Computed values

With DFT-PBE, we obtain for NiAl2In (space group P2/m) (-2.4% biaxial strain in the (001) plane) a unit-cell parameter a of 5.163 angstrom, a cell parameter along the b axis of 2.967 angstrom, a c-axis lattice parameter of 8.762 angstrom, a crystal density of 5.738 g/cm3, an average nearest-neighbor distance ⟨dNN⟩ of 2.635 angstrom and a shortest In–neighbor distance in the first coordination shell of 2.609 angstrom.
Calculations on rhombohedral hafnium zirconate (space group R-3m) (at 6 GPa) with WC yield a calculated smallest direct gap of 3.670 eV.